First-principles data

Compound & Symmetry & Theory & Remark & Result \\
\hline
CuAlC4N4 & P-43m, cubic & DFT-HSE06 & - & theoretical band gap 4.46 eV \\
Cu2ZnI4 & P-42m, tetragonal & DFT (LDA) & without LO-TO splitting & highest optical phonon frequency at Γ 186 cm⁻¹ \\
ordered Cd0.5Hg0.5Se0.5Te0.5 & I212121, orthorhombic & PET-MAD-S 1.6+D3(BJ) (machine-learned potential) & - & isotropic shear modulus μ (Hill approximation) 12.42 GPa; E_Hill 34.06 GPa; Poisson's ratio (Hill) 0.371; longitudinal wave velocity of the polycrystalline aggregate 2.987 km/s; isotropic aggregate V_S 1.351 km/s; elastic-constant Debye temperature T_D 143.3 K \\
SrNiAuZn & R3m, rhombohedral & DFT (LDA) & doubtful: it includes the strain energy of another functional's geometry & E_form -0.34 eV per atom \\